We ran r2SCAN on TiSiO₄ (001) (P-42₁m, no. 113) (5.7 Å thick layer) and found that its ionization energy is 7.91 eV.

We ran SCAN+rVV10 on a freestanding sheet of MnS₂ (P-3m1, no. 164) (thickness of 3 layers) and found that its ionization energy is 6.01 eV.

When the (110) surface of Sr2P2O7 (C2/m) (11.4 Å film) is calculated with vdW-DF-C09, the ionization energy is 5.10 eV.

When MgZn₂SSe₂ (010) (Imm2, no. 44) (10.0 Å thick layer) is calculated with r2SCAN+D3(BJ)-ATM, the ionization energy is 6.09 eV.

We ran PBEsol on the (11-20) surface of Th2N2S (P-3m1) (15.9 Å film) and found that its ionization energy is 3.60 eV.

We ran HSE06 on Ga₂BAs₂Sb (100) (Imm2, no. 44) (5.8 Å thick layer) and found that its ionization energy is 5.51 eV.

When the (010) surface of AgBi2O3F (P21/m) (8.9 Å film) is calculated with PBEsol, the ionization energy is 4.87 eV.

We ran r2SCAN on Sc₆TeO₁₂ (10-11) (R-3, no. 148) (11.8 Å thick layer) and found that its ionization energy is 6.44 eV.

When HfVO₄ (100) (C2/m, no. 12) (6.0 Å thick layer) is calculated with r2SCAN, the ionization energy is 5.49 eV.

We ran HSE06 on Zn₂OS (110) (I-42d, no. 122) (8.7 Å thick layer) and found that its ionization energy is 6.62 eV.

We ran HSE06 on the (100) surface of CoTeO3 (Pnma) (12.0 Å film) (remark: not the ground state) and found that its ionization energy is 7.01 eV.

We ran PBEsol+D3(BJ) on Cs₂TeCl₄Br₂ (100) (I4/mmm, no. 139) (3.8 Å thick layer) and found that its ionization energy is 6.20 eV.

We ran HISS on the (001) surface of KLiO (Cmce) (12.8 Å film) and found that its ionization energy is 5.41 eV.

We ran rVV10 on a sheet of GaAl2Te3 (C2/m) (1 layer) and found that its ionization energy is 5.14 eV.

When Hg₃SSe₂ (010) (Cc, no. 9) (19.3 Å thick layer) is calculated with BEEF-vdW, the ionization energy is 5.60 eV.

When the (100) surface of Ba2SeTe (Pmmn) (11.9 Å film) is calculated with PBEsol, the ionization energy is 3.88 eV.

When CaZnPH (11-20) (P6₃mc, no. 186) (7.9 Å thick layer) is calculated with HISS, the ionization energy is 4.86 eV.

We ran PBEsol on a sheet of W2SeTe3 (remark: doubtful) and found that its ionization energy is 4.95 eV.

When K₂HF (10-10) (R-3m, no. 166) (6.7 Å thick layer) is calculated with HSE06, the ionization energy is 3.43 eV.

We ran HSE06 on Cs₂KNiF₆ (110) (Fm-3m, no. 225) (12.5 Å thick layer) (remark: doubtful) and found that its ionization energy is 6.93 eV.

When LiAuS₂ (100) (C2/m, no. 12) (6.7 Å thick layer) is calculated with r2SCAN, the ionization energy is 6.30 eV.

We ran LDA on a sheet of RhGaSe3 (P21/m) (1 layer) and found that its ionization energy is 5.68 eV.

We ran HSE06 on Cd₃SSe₂ (010) (Cc, no. 9) (19.1 Å thick layer) and found that its ionization energy is 6.30 eV.

When NaInSi₂O₆ clinopyroxene (001) (10.3 Å thick layer) is calculated with r2SCAN, the ionization energy is 6.00 eV.